r2SCAN+U gives PdV2O6 in C2/c a formation energy of -1.91 eV/atom.
HSE gives Zn3BeSe4 in No. 121 a calculated least direct gap of 3.04 eV.
r2SCAN+rVV10 gives a neutral Ga vacancy in GaAl3Sb4 in P-43m a change of the net moment by a vacancy of 0.00 μB.
LDA gives the (20-1) face of GaHf6N3 in No. 11 a surface energy of 1.80 J/m2.
r²SCAN gives MgSb2O4 in P42/mbc a density of 5.11 g/cm³, an energy above competing phases of -53 meV/atom and a cohesive energy of 4.51 eV/atom. Experimentally, it has a density of 5.09 g/cm³.
r²SCAN gives La2Ni3IrGe4 in P4mm a volume of 17.6 Å³/atom.
GGA-PBEsol gives the (212) face of Nb12InSn3 in No. 47 a surface energy of 2.07 J/m2.
r2SCAN+rVV10 gives CaEu2Ga in No. 123 a bulk modulus of 25 GPa.